Computed values

* O transport along the coincidence interface of Rh(111) with β-Si3N4(0001), matched at 25:3 surface cells, rotated by 30°, Si3N4 strained by 2% and 2%: r²SCAN (remark: this method missed its lab check; an idealized interface; metastable, as the host can rebuild around the defect) interstitial O migration energy along [-101] 1.88 eV, interstitial O migration energy along [1-21] 1.88 eV